Calculated properties

Compound, Symmetry, System, Theory, Mean outward displacement of first-shell atoms from the defect site [angstrom], Maximum displacement of a host atom from its unrelaxed position [angstrom]
TaSn3S2Se6, P3m1, "neutral S-on-Se antisite (SSe) (site 5 of 6), 36-atom cell", r²SCAN+D3(BJ), -0.031, 0.031